Simulation summary

| formula | symmetry | theory | remark | result | measured |
|---|---|---|---|---|---|
| 4H-SiC | P63mc | r²SCANh | - | theoretical min. direct gap 4.42 eV; volumetric mass density 3.24 g/cm^3; formation energy with respect to competing phases -316 meV/atom | density 3.2 g/cm³ (4H); SiC (3C, F-43m): smallest direct gap 6.0 eV (298 K) |
| Cs₅Fe₂P₄ | C2 | r2SCAN | - | volumetric mass density 3.91 g/cm^3; cohesive energy of the solid 2.80 eV per atom | - |
| Rb₂FeCl₄ | I4/mmm | r²SCAN+U | - | E_form -1.8 eV per atom | - |
| GdLuO₃ | R3c | r2SCAN | - | theoretical electronic band gap 4.5 eV | - |
| ScFe₄As₂ | P4₂/mnm | r2SCAN | - | cell volume per atom 14 Å³/atom | - |
| Ca₂Ni₃F₁₂ | R-3 | a learned potential, harmonic, on a structure that the potential relaxed and DFT didn't | - | wavenumber of the lowest-lying q = 0 optical phonon computed with an ML potential (negative for an unstable mode) 88 cm⁻¹; highest zone-centre mode wavenumber from an ML force field neglecting LO/TO splitting 700 cm⁻¹; MLIP-predicted frequency of the softest cell-doubling mode (negative for an unstable mode) 45 cm⁻¹; maximum phonon frequency (machine-learning potential) 718 cm⁻¹; first moment of the normalised phonon DOS from a machine-learned potential 305 cm⁻¹; edge ratio ν_high/ν_low of the lowest-lying vibrational band gap predicted by an ML potential (1 for a gapless spectrum) 1.08 | - |
| RaPr₂W₂O₁₀ | Ccce | r2SCAN | - | cell volume per atom 16 Å³/atom | - |
| S₃O₄Cl₄ | P1 | rev-vdW-DF2 | - | magnetic moment 0.0 μB per atom | - |
| NaCaBi | P63/mmc | r²SCAN+rVV10 | - | E_form -0.8 eV per atom | - |
| Ni2CoSe4 | Fd-3m | r2SCAN | - | E_form -0.4 eV per atom | - |
| Sc₃Rh₅B₂ | P4/mbm | r2SCAN | - | G 91.8 GPa; elastic modulus (E) 237 GPa | - |
| Tl₂MnSnTe₄ | I-42m | r²SCAN+rVV10 | - | volumetric mass density 7.07 g/cm^3; formation energy with respect to competing phases -12 meV/atom; cohesive energy of the solid 3.09 eV per atom | - |
| Sr₇Fe₂O₁₁ | I4/mmm | r2SCAN | the magnetic order is undecided | maximum on-site magnetic moment 3.13 Bohr magnetons; volume magnetization μ0M 0.32 T; absolute spin polarisation at the Fermi level 38 %; energy by which FM order is favored over the best competing order 0.0 meV per magnetic atom | - |
| Rb₂GeTeO₆ | P-31c | r²SCAN+rVV10 | - | G 43 GPa; elastic modulus (E) 109 GPa | - |
| MnAsTe₃ | R-3 | r²SCAN+rVV10 | - | cell volume per atom 30 Å³/atom | - |
| Sc3GaN | Pm-3m | PBE | - | E_form -1.2 eV per atom | - |